Computed values

Within r2SCAN meta-GGA, RbK₅F₆ (space group C2/m) is found to have an energy of mixing from KF and RbF in the Fm-3m structure of 4.216 meV/atom.